a test of r²SCAN+U's magnetic order (no splitting calculated) run on sigma-dinickel diphosphate (remark: not an altermagnet) finished: mean altermagnetic splitting in HSE06 = 0.000 eV
DFT-HSE06 run on Cs4InI5 [P4] finished: theoretical least direct gap = 3.92 eV, theoretical band gap with spin-orbit coupling = 3.32 eV